First-principles data

Within revTPSS, ditantalum silicide (space group I4/mcm) (remark: doubtful: it includes the strain energy of another functional's geometry) is found to have a formation energy of -0.65 eV per atom. In experiments on Ta2Si (I4/mcm), the formation enthalpy is -30 kcal/mol (298 K).